CaMoB3 [P2_1/m, no. 11] by r²SCAN => shear modulus 137 GPa, Young's modulus 327 GPa, Poisson ratio 0.19, density 4.86 g/cm³, hydrostatic bulk modulus 174 GPa, universal anisotropy index 0.40
Sc6TiIn5 [Cmmm, no. 65] by r²SCAN => shear modulus 36.3 GPa, Young's modulus 93.7 GPa, Poisson ratio 0.29, density 5.57 g/cm³, hydrostatic bulk modulus 74.4 GPa, universal anisotropy index 3.3
Pd7Cu [Fm-3m, no. 225] by r²SCAN => shear modulus 57.9 GPa, Young's modulus 157 GPa, Poisson ratio 0.35, density 11.5 g/cm³, hydrostatic bulk modulus 180 GPa, universal anisotropy index 1.4
SmMn2O5 [Pbam, no. 55] by r2SCAN+U => shear modulus 86.7 GPa, Young's modulus 223 GPa, Poisson ratio 0.29, density 6.22 g/cm³, hydrostatic bulk modulus 168 GPa, universal anisotropy index 0.34 [experiment: density 6.25 g/cm³ (X-ray)]
ErWB4 [Pbam, no. 55] by r²SCAN => shear modulus 208 GPa, Young's modulus 482 GPa, Poisson ratio 0.16, density 10.5 g/cm³, hydrostatic bulk modulus 234 GPa, universal anisotropy index 0.03
Ag5BiO4 [P21/c] by r²SCAN => shear modulus 13.1 GPa, Young's modulus 36.6 GPa, Poisson ratio 0.40, density 8.19 g/cm³, hydrostatic bulk modulus 53.8 GPa, universal anisotropy index 1.4
Sc3Ag4Al2 [C2/m] by r²SCAN => shear modulus 39.7 GPa, Young's modulus 103 GPa, Poisson ratio 0.30, density 6.07 g/cm³, hydrostatic bulk modulus 81.1 GPa, universal anisotropy index 0.54
VWIr6 [P-6m2, no. 187] by r²SCAN => shear modulus 209 GPa, Young's modulus 527 GPa, Poisson ratio 0.26, density 20.4 g/cm³, hydrostatic bulk modulus 366 GPa, universal anisotropy index 0.07
Rh3PdPt4 [I4/mmm, no. 139] by r²SCAN => shear modulus 96.0 GPa, Young's modulus 253 GPa, Poisson ratio 0.32, density 16.8 g/cm³, hydrostatic bulk modulus 228 GPa, universal anisotropy index 0.36
SnIrTe4 [C2/m] by r2SCAN+rVV10 => shear modulus 22.4 GPa, Young's modulus 58.5 GPa, Poisson ratio 0.30, density 8.18 g/cm³, hydrostatic bulk modulus 43.9 GPa, universal anisotropy index 3.0
TiCoRhPt [Pmmm] by r²SCAN => shear modulus 114 GPa, Young's modulus 292 GPa, Poisson ratio 0.28, density 12.2 g/cm³, hydrostatic bulk modulus 220 GPa, universal anisotropy index 0.70
Ca3Mg2Au2P4 [P-3m1, no. 164] by r²SCAN => shear modulus 42.0 GPa, Young's modulus 105 GPa, Poisson ratio 0.25, density 4.89 g/cm³, hydrostatic bulk modulus 68.1 GPa, universal anisotropy index 0.22
Cs6PbS4 [P6_3mc, no. 186] by r2SCAN+rVV10 => shear modulus 6.0 GPa, Young's modulus 16.0 GPa, Poisson ratio 0.34, density 4.35 g/cm³, hydrostatic bulk modulus 14.3 GPa, universal anisotropy index 1.5
Y6CSe2S3 [C2/m] by r²SCAN => shear modulus 56.0 GPa, Young's modulus 138 GPa, Poisson ratio 0.23, density 5.13 g/cm³, hydrostatic bulk modulus 85.6 GPa, universal anisotropy index 0.64
TaPd8Au2 [C2/m, no. 12] by r²SCAN => shear modulus 65.4 GPa, Young's modulus 176 GPa, Poisson ratio 0.34, density 13.9 g/cm³, hydrostatic bulk modulus 186 GPa, universal anisotropy index 0.64
Sr3Ca2Al5Sn [P-6m2] by r²SCAN => shear modulus 23.3 GPa, Young's modulus 58.7 GPa, Poisson ratio 0.26, density 3.26 g/cm³, hydrostatic bulk modulus 40.5 GPa, universal anisotropy index 0.14
CaY2Sn2 [P4/mbm, no. 127] by r²SCAN => shear modulus 39.7 GPa, Young's modulus 97.0 GPa, Poisson ratio 0.22, density 5.22 g/cm³, hydrostatic bulk modulus 58.1 GPa, universal anisotropy index 0.17
Dy2ReC2 [Pnma, no. 62] by r²SCAN => shear modulus 79.4 GPa, Young's modulus 198 GPa, Poisson ratio 0.25, density 10.8 g/cm³, hydrostatic bulk modulus 132 GPa, universal anisotropy index 0.31
La3BiN [Pm-3m, no. 221] by r2SCAN+rVV10 => shear modulus 42.1 GPa, Young's modulus 107 GPa, Poisson ratio 0.27, density 8.04 g/cm³, hydrostatic bulk modulus 77.3 GPa, universal anisotropy index 0.11
La3Au4Zn4 [Immm] by r²SCAN => shear modulus 16.0 GPa, Young's modulus 45.1 GPa, Poisson ratio 0.41, density 10.2 g/cm³, hydrostatic bulk modulus 81.2 GPa, universal anisotropy index 5.3
YCoPdSi2 [I-4m2] by r²SCAN => shear modulus 81.5 GPa, Young's modulus 204 GPa, Poisson ratio 0.25, density 6.45 g/cm³, hydrostatic bulk modulus 137 GPa, universal anisotropy index 0.08
Cu2AsS3 [Cmc2_1, no. 36] by r²SCAN => shear modulus 17.2 GPa, Young's modulus 47.3 GPa, Poisson ratio 0.37, density 4.19 g/cm³, hydrostatic bulk modulus 60.5 GPa, universal anisotropy index 2.4
CaMg2Sn3 [Cmmm, no. 65] by r²SCAN => shear modulus 18.6 GPa, Young's modulus 49.4 GPa, Poisson ratio 0.33, density 4.99 g/cm³, hydrostatic bulk modulus 47.1 GPa, universal anisotropy index 0.40
La6P3OS2 [C2/m, no. 12] by r2SCAN+rVV10 => shear modulus 47.9 GPa, Young's modulus 121 GPa, Poisson ratio 0.26, density 5.58 g/cm³, hydrostatic bulk modulus 85.3 GPa, universal anisotropy index 0.79
Sr4Au3Sn [Pmm2, no. 25] by r²SCAN => shear modulus 16.4 GPa, Young's modulus 43.2 GPa, Poisson ratio 0.32, density 7.14 g/cm³, hydrostatic bulk modulus 38.9 GPa, universal anisotropy index 0.73
EuCd2 [Imma, no. 74] by r²SCAN => shear modulus 13.7 GPa, Young's modulus 36.8 GPa, Poisson ratio 0.35, density 7.62 g/cm³, hydrostatic bulk modulus 39.3 GPa, universal anisotropy index 1.5
YPt3Zn2 [P6/mmm, no. 191] by r²SCAN => shear modulus 78.1 GPa, Young's modulus 202 GPa, Poisson ratio 0.30, density 12.9 g/cm³, hydrostatic bulk modulus 165 GPa, universal anisotropy index 0.14
Ba2Zr3S8 [C2/m, no. 12] by r2SCAN+rVV10 => shear modulus 14.2 GPa, Young's modulus 39.2 GPa, Poisson ratio 0.38, density 3.76 g/cm³, hydrostatic bulk modulus 52.1 GPa, universal anisotropy index 5.7
ZnSbF5 [C2/c, no. 15] by r²SCAN => shear modulus 15.8 GPa, Young's modulus 42.0 GPa, Poisson ratio 0.33, density 4.58 g/cm³, hydrostatic bulk modulus 36.3 GPa, universal anisotropy index 11
Ag3Au3In [P6_3/m, no. 176] by r²SCAN => shear modulus 27.0 GPa, Young's modulus 75.2 GPa, Poisson ratio 0.39, density 13.6 g/cm³, hydrostatic bulk modulus 117 GPa, universal anisotropy index 0.36
Sr3Ga3N5 [P-1, no. 2] by r²SCAN => shear modulus 48.9 GPa, Young's modulus 127 GPa, Poisson ratio 0.30, density 5.34 g/cm³, hydrostatic bulk modulus 102 GPa, universal anisotropy index 0.92 [experiment: density 5.322 g/cm³ (triclinic, X-ray density)]
SrYPt4 [F-43m] by r²SCAN => shear modulus 58.9 GPa, Young's modulus 157 GPa, Poisson ratio 0.33, density 13.8 g/cm³, hydrostatic bulk modulus 154 GPa, universal anisotropy index 0.21